Within rev-vdW-DF2, the reaction AlCpCl2* → AlCl2* + (Cp)* on Al-terminated Al3Ta(110) (remark: this method missed its lab check; the saddle has no imaginary mode on a rigid slab) is found to have an E$_{a}$ from the adsorbed reactant of 0.62 eV and a transition-state energy referenced to the vapor-phase reactant of -1.84 eV.
HI* dissociation to H* and I* on the Al-terminated θ-CuAl$_{2}$(001) surface was studied in RPBE//rev-vdW-DF2, where its E$_{a}$ from the adsorbed reactant equals 0.14 eV and its transition-state energy referenced to the vapor-phase reactant equals 0.14 eV.
Within r2SCAN+rVV10//rev-vdW-DF2, Si$_{2}$(a) → 2 Si(a) over Ru(10$\bar{1}$5) (remark: the same calculation in rev-vdW-DF2 missed its lab check; an adsorbate's atoms are at most weakly bonded to each other) is found to have an E$_{a}$ from the adsorbed reactant of 0.86 eV.
SiCl$_{3}$I* -> SiCl$_{2}$I* + Cl* on RhSi(011) with the MnP structure, Si-terminated, in the b < a < c setting was studied in RPBE//rev-vdW-DF2 (remark: further bonds break past the saddle; the reactant is unbound in this method, so this means little), where its E$_{a}$ from the adsorbed reactant equals 0.45 eV.
Within r2SCAN+rVV10//rev-vdW-DF2, dissociation of adsorbed RuO$_{4}$ into RuO$_{3}$* and O* on Al-terminated RuAl(100) (remark: the same calculation in rev-vdW-DF2 missed its lab check; the surface itself rearranges; the barrier may be too low, as DFT didn't follow the whole path) is found to have an E$_{a}$ from the adsorbed reactant of 0.77 eV.
Within RPBE//rev-vdW-DF2, the splitting of CH$_{3}$C(CH)NCCH$_{2}$* into CH$_{3}$CCH* and CH$_{2}$CN* on the CoSi$_{2}$(111) surface with silicon as the outermost layer is found to have an E$_{a}$ from the adsorbed reactant of 1.23 eV.
Within optB88-vdW//rev-vdW-DF2, the reaction Rh(CH3CH(CH2)CH3)F* → Rh(CH3CH(CH2)CH3)* + F* on Al/Rh-terminated RhAl(110) (remark: the same calculation in rev-vdW-DF2 missed its lab check) is found to have an E$_{a}$ from the adsorbed reactant of 0.24 eV.
the bond scission of adsorbed SiHCl$_{2}$ that gives SiCl$_{2}$* and H* on rhodium (111) was studied in RPBE//rev-vdW-DF2 (remark: the saddle is mainly another motion than the bond's breaking), where its E$_{a}$ from the adsorbed reactant equals 0.06 eV.
the surface reaction CHC_ads → C2_ads + H_ads on Al$_{3}$Sc(111), Al/Sc termination was studied in optB88-vdW//rev-vdW-DF2 (remark: the same calculation in rev-vdW-DF2 missed its lab check; the surface itself rearranges), where its E$_{a}$ from the adsorbed reactant equals 0.89 eV.
WI* dissociation to W* and I* on the Si-terminated (112) surface of tetragonal WSi$_{2}$ was studied in r2SCAN+rVV10//rev-vdW-DF2 (remark: the same calculation in rev-vdW-DF2 missed its lab check), where its E$_{a}$ from the adsorbed reactant equals 1.74 eV.
Within optB88-vdW//rev-vdW-DF2, the reaction IrO(CH2CHCHCH2)* → IrO* + CH2CHCHCH2* on Ir(111) (remark: the same calculation in rev-vdW-DF2 missed its lab check) is found to have an E$_{a}$ from the adsorbed reactant of 0.62 eV.
Within r2SCAN+rVV10//rev-vdW-DF2, the surface reaction CH$_{3}$CH(CH$_{3}$)NCHCH$_{3}$_ads → CH$_{3}$CH(CH$_{3}$)NCCH$_{3}$_ads + H_ads on NiSi(111), Ni/Si termination (remark: the same calculation in rev-vdW-DF2 missed its lab check) is found to have an E$_{a}$ from the adsorbed reactant of 0.57 eV and a transition-state energy referenced to the vapor-phase reactant of -1.92 eV.
the reaction CH2CH* → C2H2* + H* on Si-terminated Mo3Si(110) was studied in rev-vdW-DF2 (remark: this method missed its lab check), where its E$_{a}$ from the adsorbed reactant equals 0.71 eV.
the reaction Ir(Me-amd)(CO)* → Ir(Me-amd)* + CO* on Al/Ir-terminated IrAl(110) (Me-amd: N,N'-dimethylacetamidinate) was studied in RPBE//rev-vdW-DF2, where its E$_{a}$ from the adsorbed reactant equals 1.25 eV.
SiBrCH$_{3}$* → CH$_{3}$* + SiBr* on Si-terminated C54-TiSi$_{2}$(111) was studied in optB88-vdW//rev-vdW-DF2 (remark: the same calculation in rev-vdW-DF2 missed its lab check), where its E$_{a}$ from the adsorbed reactant equals 1.36 eV.
Within optB88-vdW//rev-vdW-DF2, the surface reaction CH$_{2}$CHC(a) → CHCHC(a) + H(a) on the Si termination of TiSi(210) (unit cell axes b < c < a) (remark: the same calculation in rev-vdW-DF2 missed its lab check) is found to have an E$_{a}$ from the adsorbed reactant of 0.94 eV.
the dissociation of adsorbed MoOBr$_{3}$ into adsorbed MoBr$_{3}$ and O on Mo/N-terminated β-Mo$_{2}$N(001) was studied in rev-vdW-DF2 (remark: this method missed its lab check; a much lower path may exist; a reactant or product has no intact minimum), where its E$_{a}$ from the adsorbed reactant equals 1.39 eV.
Within r2SCAN+rVV10//rev-vdW-DF2, CH$_{3}$C(N)NCO(ads) → CH$_{3}$CN(ads) + NCO(ads) on Cu(111) (remark: the same calculation in rev-vdW-DF2 missed its lab check) is found to have an E$_{a}$ from the adsorbed reactant of 0.52 eV.
the reaction cyclo[C(CH)CCCHCH]* → CHCCHCHCC* on Si-terminated PtSi(011) (axes b < a < c) was studied in RPBE//rev-vdW-DF2, where its E$_{a}$ from the adsorbed reactant equals 2.50 eV.
Within rev-vdW-DF2, the reaction COOH* → CO* + OH* on W(110) (remark: this method missed its lab check) is found to have an E$_{a}$ from the adsorbed reactant of 0.38 eV.
Within RPBE//rev-vdW-DF2, the reaction CH3N* → CH3* + N* on Al/Co-terminated CoAl(110) is found to have an E$_{a}$ from the adsorbed reactant of 1.74 eV.
the reaction Al(CH3CH(CH2)CH3)(N(CH3)2)* → Al(N(CH3)2)* + CH3CH(CH2)CH3* on Al-terminated Al3Ti(110) was studied in RPBE//rev-vdW-DF2, where its E$_{a}$ from the adsorbed reactant equals 0.97 eV.
*MoOI$_{2}$ → *MoI$_{2}$ + *O on t-MoSi$_{2}$(112) (tetragonal phase, Si-terminated) was studied in optB88-vdW//rev-vdW-DF2 (remark: the same calculation in rev-vdW-DF2 missed its lab check), where its E$_{a}$ from the adsorbed reactant equals 0.34 eV.
the bond scission of adsorbed AlCl$_{2}$ that gives AlCl* and Cl* on molybdenum (321) was studied in RPBE//rev-vdW-DF2, where its E$_{a}$ from the adsorbed reactant equals 0.09 eV.